Simulation summary

We ran r²SCAN+rVV10 on LuAl (space group Cmcm) and found that its largest atomic moment is 0.13 μB, its magnetisation is 0.09 T, its size of the spin polarisation at Fermi level is 21 % and its lead of parallel spins over the best other order is 12 meV per magnetic atom.

We ran a learned potential, Reuss's bound at 300 K, on a structure that the potential relaxed and DFT didn't on Y2ScIr (space group Pnma) and found that its Reuss bulk modulus at 300 K by a learned potential is 71.3 GPa.